At the r2SCAN on HSE06 geometries level, Ir on Ga's site in zinc-blende GaAs [F-43m] (charge 0, spin 1, about Cs symmetry, nucleus: As with 4 Ga at 2.45 to 2.46 Å, 6.19 Å from the atom with the most spin, mean of 4 alike) (remark: the ground state is unsure; the isotropic part lacks core polarization; in a test radical the isotropic part was over 25% off the all-electron value) shows a ⁷⁵As isotropic hyperfine coupling constant a_iso of 35.4 MHz and a b(⁷⁵As) (anisotropic hf term, A∥ = a + 2b) of 3.72 MHz.